First-principles data

| Compound | Symmetry | Case | Theory | Remark | Core-level Hf 4f binding-energy shift (relative to the perfect crystal) [eV] | Initial-state part of the Hf 4f shift (relative to the perfect crystal) [eV] | Final-state (screening) part of the Hf 4f shift (relative to the perfect crystal) [eV] |
|---|---|---|---|---|---|---|---|
| monoclinic HfO2 | P21/c | interstitial Cu, charge +1, atom: Hf with 7 O at 2.09 to 2.22 Å and 1 Cu at 2.67 Å, 2.7 Å from the defect | r2SCAN ΔSCF | such values missed their lab check, which had only other elements; the frozen core may make Hf's shifts 10 to 20% too large | 0.22 | 0.31 | -0.09 |